Computed values

Formula	Space group	Theory	Net magnetic moment [μB per atom]
MnFe4	R-3m	optPBE-vdW	1.83